Y₂ZnSn(0 1 0) surface in P2₁/m, 8.4 Å thick film
functional: r2SCAN+rVV10
vacuum work function: 3.31 eV

Ti₃Cu₂Ga(1 0 1) surface in P4/mmm, 10.8 Å thick film
functional: r2SCAN
mean nearest-neighbour distance: 2.633 Å
z_max − z_min of the slab's atomic positions: 9.765 Å
shortest interatomic contact: 2.557 Å

W₂PtPd₃, (110)-cut slab, ~9 Å thick, indexed on the ordered crystal's axes, outermost Pd replaced by Ni
functional: r2SCAN
DOS within ~0.2 eV of EF: 0.629 states/eV per atom

In8P6AsSb in Amm2
functional: MS0
calculated largest Eg near the Fermi energy: 0.399 eV
calculated energy gap between occupied and unoccupied states: 0.399 eV

Co4P4Te3Se in Pc
functional: SOGGA
remark: doubtful: the gap is so narrow that the bands may be inverted
hole effective mass (harmonic mean over directions): 0.491 m₀

Zr2RhNiCu2In2 in P-4m2, neutral In-on-Ni antisite, 32-atom cell
functional: PBEsol
DOS within ~0.4 eV of EF: 0.479 states/eV per atom

Fe₅Pd₇(1 0 0) surface in C2/m, 6.6 Å thick film
functional: r2SCAN+rVV10
DOS within ~0.2 eV of EF: 0.806 states/eV per atom
near-EF spin polarization: -63.93 %
largest atomic spin magnetic moment: 3.478 Bohr magnetons

HfZr₃Sb₂As₂ in P3m1, bismuth replacing arsenic (BiAs) (next to 6 Zr), 1 of 8 replaced
functional: HSE06
DOS within ~0.4 eV of EF: 0.265 states/eV per atom

silicon (Si) in P4₃2₁2
functional: r2SCAN+rVV10
median optical transition energy: 3.269 eV

Sr₃Nb₂O₈ in R3̄m
functional: HSE06
mass density: 4.665 g/cm3
mean nearest-neighbour distance: 1.978 Å
cell length a: 5.963 Å
lattice parameter c: 20.00 Å
mean Nb–neighbor distance (4 nearest neighbors): 1.836 Å

NiAu₅In₄ in C2/m
functional: MACE-MPA-0 (machine-learned potential)
remark: without LO-TO splitting
ω_max(Γ): 179 cm-1

WTi₃Mo₂C₆(1 1 0) surface in C2/m, 8.6 Å thick film
functional: r2SCAN
surface energy γ: 2.31 J/m2

hexagonal gallium telluride, cadmium replacing tellurium (CdTe), 1 of 16 replaced
functional: HSE06+D3(BJ)
calculated energy gap between occupied and unoccupied states: 0.000 eV

Li2ScMnSe4 in P2/m, neutral Mn vacancy, 32-atom cell
functional: PBEsol+DMFT
largest long-lived d-shell local moment in the paramagnetic state: 3.513 Bohr magnetons
largest equal-time local magnetic moment of any d shell: 3.697 Bohr magnetons

tricalcium silicate (Ca₃SiO₅) in P6₃mc, germanium replacing silicon (GeSi), 1 of 4 replaced
functional: r2SCAN+SOC
calculated largest Eg near the Fermi energy: 3.175 eV
calculated energy gap between occupied and unoccupied states: 3.175 eV

Sr₃ZnIn(0 0 1) surface in Cmcm, 8.5 Å thick film
functional: PBEsol
vacuum work function: 2.96 eV

FeMn₄CoPt₄ in Amm2
functional: r2SCAN
net spin moment: 2.15 μB per atom

Mg₂Pt₃Si in R3̄m, copper replacing magnesium (CuMg), 1 of 8 replaced
functional: r2SCAN
substitution energy: 1.57 eV

BiTe2Br4 in P-1, sheet, 1 layer
functional: LDA
calculated Eg (direct): 1.128 eV

MgHf₃N in Cmcm
functional: r2SCAN
calculated bandgap: 0.00 eV

L12 Pt₃Ag in Pm3̄m, iridium replacing silver (IrAg), 1 of 8 replaced
functional: rev-vdW-DF2
DOS within ~0.4 eV of EF: 0.988 states/eV per atom

La₆AgAu₃ in Amm2
functional: BEEF-vdW
DOS within ~0.4 eV of EF: 1.261 states/eV per atom
mixing enthalpy with respect to I4/mmm La₃Au₂ and I4/mmm La₃Ag₂: -0.520 meV atom⁻¹

W₂NbGe₂Si₄ in Fmm2
functional: LDA
calculated bandgap: 0.00 eV

InGa₃Al₂N₆ in C222
functional: DD-r2SCANH
calculated largest Eg near the Fermi energy: 3.625 eV
calculated energy gap between occupied and unoccupied states: 3.625 eV